RPBE-D3//r²SCAN+rVV10 predicts that TaF5 adsorbed on bare monoclinic HfO2(-111) (coverage 0.76 per nm², reacted: split into TaF4 (on Hf and O) and F (on Hf), 1 Ta-F bond opened) (remark: not checked against measurements; counts from the monomer, though the vapour can be largely dimers; other products may be lower) has a reactive adsorption energy E_ads vs. gas-phase adsorbate (more negative = stronger binding) of -2.80 eV. rev-vdW-DF2//r²SCAN+rVV10 predicts that Si2H6 adsorbed on fluorinated anatase TiO2(101), with 5.2 terminal F and 5.2 bridging F per nm² (coverage 0.86 per nm², reacted: split into 2 × SiH3 (on F), 1 Si-Si bond opened) (remark: not checked against measurements; electrons probably enter the slab's conduction band, so it's sensitive to the cell and method; other products may be lower) has a reactive adsorption energy E_ads vs. gas-phase adsorbate (more negative = stronger binding) of -1.62 eV. vdW-DF2 gives ClF3(ads) on clean Pd(111) (coverage 0.95 per nm², reacted: split into Cl (on Pd) and 3 × F (on Pd), 3 Cl-F bonds opened) (remark: the same calculation in r2SCAN+rVV10 missed its lab check) a reactive adsorption energy E_ads vs. gas-phase adsorbate (more negative = stronger binding) of -6.17 eV. rev-vdW-DF2//r²SCAN+rVV10 gives Si2Cl6 precursor or reactant on an unpassivated β-Si3N4(0001) surface (coverage 0.67 per nm², reacted: split into Si2Cl4 (on N and Si) and 2 × Cl (on Si), 3 Si-Cl bonds opened and 1 Si-Cl bond formed) (remark: not checked against measurements; the surface is metastable, as it has a lower form; other products may be lower) a reactive adsorption energy E_ads vs. gas-phase adsorbate (more negative = stronger binding) of -6.76 eV.